Formula, Symmetry, Case, Functional, Remark, Result
clean Ru(0001), -, "reaction SiH(NMe2)3 → Si(NMe2)3* + H* (SiH(NMe2)3 = tris(dimethylamino)silane) at a full inhibitor layer of aniline (bound by aniline → C6H6N* + ½ H2; 1.9 per nm²), simulation cell cross-section 1.57 nm²", r2SCAN+rVV10, not checked against measurements, "reaction energy to the adsorbed products, relative to the separated reactants -1.14 eV"
the gas-phase dissociation GeF(NH2) → GeF + NH2, -, -, r2SCAN-D4//ωB97X-D3(BJ), not checked against measurements, BDE(0 K) 3.77 eV
"Ga-doped 3C-SiC (F-43m, 7.6×10²⁰ cm⁻³, 1.56% of C sites substituted)", -, "periodic neutral impurities, r2SCAN lattice of the undoped host, spin-orbit coupling neglected", LAK on r2SCAN geometries, not checked against measurements, Ga share of the CB edge 1.6 %; exchange splitting of the conduction band minimum (minority minus majority spin) 0.006 eV
amorphous In-Ga-Zn oxide (In:Ga:Zn = 4:1:1), -, "O atom (bonded to 4 In; 2.88 Å from the defect) at interstitial H (charge -1; as H on metal; nearest metals In at 1.9 Å, In at 2.1 Å, In at 2.9 Å, In at 3.0 Å and Zn at 3.4 Å)", LAK on r2SCAN geometries, such values missed their lab check; a learned potential made the glass; usually not the lowest form at this charge, electric quadrupole coupling constant C_Q of the O-17 nucleus -2.27 MHz
H diffusing outward at the Ir(100) surface, -, "1.7 H/nm², most stable site at 2.15–4.3 Å depth → most stable site at depth ≤ 2.15 Å", r2SCAN+rVV10 on rescaled rev-vdW-DF2 geometries, "the real surface reconstructs, unlike this one", ZPE-uncorrected overall barrier 0.43 eV
3C-SiC, F-43m, "Sc on C's site, charge +1, Sc relaxed off the site, like an interstitial beside a vacancy, no free-carrier scattering, 1e20 defects/cm³", HSE06 (partly with r2SCAN force constants) + T-matrix and Boltzmann transport, "the same calculation in r2SCAN missed its lab check on dopants that give free carriers; the defect's scattering is probably a little low; may not be converged in the phonon mesh; from a small supercell, whose images affect the defect strongly", suppression of the phonon thermal conductivity at 300 K 63 %; additional thermal resistivity at 300 K 3.2 m K/kW
cation-codoped polar orthorhombic ZrO2 containing Sr (6.25% of cation sites) and Mo (6.25% of cation sites), -, "cell and ions relaxed to zero stress, single Zr28Sr2Mo2O64 SQS cell, single-domain state, 1 along the long axis, 3 along P measured from the fluorite phase", r2SCAN+rVV10, not checked against measurements, C44 74 GPa; C55 67 GPa; C66 103 GPa
Rh(CH3C(O)CC(CH3)O)(acac)2 adsorbed on Al/Rh-terminated RhAl(110), -, acac: acetylacetonate, rev-vdW-DF2, "this method missed its lab check; the surface itself rearranges; close to its periodic image, so may depend on the cell's size", "ΔE_form (ref. Rh(s), CH4(g), H2O(g), H2(g)) 13.77 eV"